Task: estimate the r2SCAN with a full core hole result for the mean spectrum of 8 random O atoms in amorphous phase of InGaZnO4 (3 K/ps quench) (quenched, defect-free, sample ID 5, 1 eV broadening applied, energy calibrant: measured ZnO peak) (remark: such values missed their lab check; a learned potential made the glass).
Answer: O K-edge onset energy (σ = 0.25 Mb) 531.94 eV, E_centroid (O K-edge XAS, 528–548 eV) 538.58 eV and oxygen K-shell absorption peak energy E_p (only peak) 534.6 eV

Q: What does r2SCAN with a full core hole give for an O atom (neighbours Ga at 1.95 Å (which has 5 O), Ga at 1.97 Å (5 O), Ga at 2.09 Å (5 O), Zn at 2.21 Å (5 O)) in amorphous Ga-Zn-O with Ga:Zn = 5:1 (quenched, defect-free, sample ID 1, 1 eV broadening applied, energy calibrant: measured ZnO peak) (remark: such values missed their lab check; a learned potential made the glass)?
A: The O K-edge onset energy (σ = 0.25 Mb) is 532.52 eV, the E_centroid (O K-edge XAS, 528–548 eV) is 538.76 eV, the energy position of peak 1 of 2 in the O K-edge X-ray absorption near-edge structure is 533.8 eV and the photon energy of O K-edge absorption peak 2 of 2 is 540.2 eV.